Calculated properties

We ran a mean-field microkinetic model on rev-vdW-DF2 (worse than guessing on published processes) on thermal ALD of Co on Co(0001) from Co(Me-amd)2, then O2 (doses: 10 Pa for 2 s then 100 Pa for 10 s, with 5 s purges, Me-amd: N,N'-dimethylacetamidinate) (remark: this model missed its lab check; the growth of metal is probably false, as such processes give oxides; may miss an oxide, with no Hubbard U; the model has no sink for the precursor's carbon, so any that stays limits growth; no sign that the precursor is stable; saturation is unsure, as dense layers rebuild the surface; rests on which adsorbates are assumed to crowd each other; the precursor may go on decomposing, so the real window may end far lower; the film may be impure) and found that its maximum ALD window temperature in a 50–400 °C scan is 400 °C.
When thermal ALD of Cu on Cu(111) from Cu(hfac)2, then HI, then H2 (doses: 10 Pa for 2 s then 100 Pa for 10 s then 100 Pa for 10 s, with 5 s purges, hfac: hexafluoroacetylacetonate) is calculated with a mean-field microkinetic model on r2SCAN+rVV10//rev-vdW-DF2 (worse than guessing on published processes) (remark: this model missed its lab check; the precursor already loosens a ligand as it lands; the model has no sink for the precursor's carbon, so any that stays limits growth; no sign that the precursor is stable; the window has gaps), the maximum ALD window temperature in a 50–400 °C scan is 400 °C.
We ran a mean-field microkinetic model on r2SCAN+rVV10//rev-vdW-DF2 (worse than guessing on published processes) on thermal ALD cycle PtF6/purge/NH3/purge/H2/purge for Pt growth on Pt(111) (doses: 10 Pa for 2 s then 100 Pa for 10 s then 100 Pa for 10 s, with 5 s purges) (remark: this model missed its lab check; saturation is unsure, as dense layers rebuild the surface; near this end, the outcome rests on a by-product's vapour pressure, which is very unsure) and found that its maximum ALD window temperature in a 50–400 °C scan is 225 °C.
We ran a mean-field microkinetic model on optB88-vdW//rev-vdW-DF2 (worse than guessing on published processes) on thermal ALD of MoSi2 on Mo/Si-terminated tetragonal MoSi2(110) from MoF6, then SiH3Cl (doses: 10 Pa for 2 s then 100 Pa for 10 s, with 5 s purges) (remark: this model missed its lab check; some by-products' volatility is assumed; saturation is unsure, as dense layers rebuild the surface; the window has gaps; a dose's limit may be the assumed depth at some temperatures) and found that its maximum ALD window temperature in a 50–400 °C scan is 400 °C.
When thermal ALD of Ru on Ru(10-15) using Ru(DMPD)(EtCp) followed by O3 (doses: 10 Pa for 2 s then 100 Pa for 10 s, with 5 s purges, dmpd: 2,4-dimethylpentadienyl) is calculated with a mean-field microkinetic model on rev-vdW-DF2 (worse than guessing on published processes) (remark: this model missed its lab check; every site acts as a step edge in the model; the precursor already loosens a ligand as it lands; the model has no sink for the precursor's carbon, so any that stays limits growth; no sign that the precursor is stable; saturation is unsure, as dense layers rebuild the surface; the precursor may go on decomposing, so the real window may end far lower; the film may be impure), the maximum ALD window temperature in a 50–400 °C scan is 400 °C.
We ran a mean-field microkinetic model on r2SCAN+rVV10//rev-vdW-DF2 (worse than guessing on published processes) on thermal ALD of Ir on Ir(211) from Ir(C2H4)2(acac), then O3 (doses: 10 Pa for 2 s then 100 Pa for 10 s, with 5 s purges, acac: acetylacetonate) (remark: this model missed its lab check; every site acts as a step edge in the model; the model has no sink for the precursor's carbon, so any that stays limits growth; no sign that the precursor is stable; crowding rests on a rough rule) and found that its maximum ALD window temperature in a 50–400 °C scan is 400 °C.
When thermal ALD of rhodium on Rh(211) with (acetylacetonato)(1,5-cyclooctadiene)rhodium, O3 and H2 pulsed in that order (doses: 10 Pa for 2 s then 100 Pa for 10 s then 100 Pa for 10 s, with 5 s purges, acac: acetylacetonate, cod: 1,5-cyclooctadiene) is calculated with a mean-field microkinetic model on optB88-vdW//rev-vdW-DF2 (worse than guessing on published processes) (remark: this model missed its lab check; every site acts as a step edge in the model; the precursor already loosens a ligand as it lands; the model has no sink for the precursor's carbon, so any that stays limits growth; no sign that the precursor is stable; saturation is unsure, as dense layers rebuild the surface), the maximum ALD window temperature in a 50–400 °C scan is 400 °C.
We ran a mean-field microkinetic model on rev-vdW-DF2 (worse than guessing on published processes) on thermal atomic layer deposition of W on W(110) from W(C6H6)2 and O3, with W(C6H6)2 dosed first (doses: 10 Pa for 2 s then 100 Pa for 10 s, with 5 s purges) (remark: this model missed its lab check; the growth of metal is probably false, as such processes give oxides; the model has no sink for the precursor's carbon, so any that stays limits growth; no sign that the precursor is stable; saturation is unsure, as dense layers rebuild the surface; rests on which adsorbates are assumed to crowd each other; the precursor may go on decomposing, so the real window may end far lower; the film may be impure) and found that its maximum ALD window temperature in a 50–400 °C scan is 400 °C.